DFT results

Task: estimate the r2SCAN result for Sr2InSn (P4/mmm).
Answer: ρλ figure of merit along the worst transport axis 19.9 ×10⁻¹⁶ Ω m²

Task: estimate the r2SCAN result for Y2ScPt2 (P4/mbm).
Answer: ρλ figure of merit along the worst transport axis 35.6 ×10⁻¹⁶ Ω m²

Q: What does r2SCAN give for Mg2RuIrP2 (Ibam)?
A: The ρλ figure of merit along the worst transport axis is 30.8 ×10⁻¹⁶ Ω m².

Task: estimate the r2SCAN result for Y4HfIr5 (P4/mmm).
Answer: ρλ figure of merit along the worst transport axis 25.9 ×10⁻¹⁶ Ω m²